DFT results

Formula  Space group  System  Functional  Remark  Result
BiInSn  -  thin film exposing the (100) face, about 9 Å thick, with Tl for the outermost In  vdW-DF  -  D(E) averaged from about 0.2 eV below to about 0.2 eV above E_F 0.539 states/eV per atom
BCo₂Fe  Pnma, no. 62  (0 1 0) surface plane, 16.3 Å film  PBEsol  -  D(E) averaged from about 0.2 eV below to about 0.2 eV above E_F 1.004 states/eV per atom; spin polarisation of the electronic states near the Fermi level -53.37 %; maximum atom-resolved spin moment 2.291 μ_B
BaGaIrSr  R3m, no. 160  (112̄0) surface plane, 8.7 Å film  MS1  -  D(E) averaged from about 0.2 eV below to about 0.2 eV above E_F 0.716 states/eV per atom
CaY4Rh5  P4/mmm  (101) surface, 10.0 Å film  LDA (VWN)  -  D(E) averaged from about 0.2 eV below to about 0.2 eV above E_F 0.570 states/eV per atom
CuInRhZr  F4̄3m, no. 216  (1 1 0) surface plane, 4.5 Å film  r2SCAN  -  D(E) averaged from about 0.2 eV below to about 0.2 eV above E_F 1.147 states/eV per atom
BaGePtSr  R3m, no. 160  (112̄0) surface plane, 4.4 Å film  r2SCAN+SOC  doubtful  D(E) averaged from about 0.2 eV below to about 0.2 eV above E_F 0.983 states/eV per atom
CHf₂Sb  R3̄m, no. 166  (112̄0) surface plane, 10.1 Å film  r2SCAN+rVV10  -  D(E) averaged from about 0.2 eV below to about 0.2 eV above E_F 0.487 states/eV per atom
CoGaMnRu  F4̄3m, no. 216  (1 1 0) surface plane, 8.2 Å film  r2SCAN  -  D(E) averaged from about 0.2 eV below to about 0.2 eV above E_F 0.772 states/eV per atom; spin polarisation of the electronic states near the Fermi level 17.72 %; maximum atom-resolved spin moment 3.734 μ_B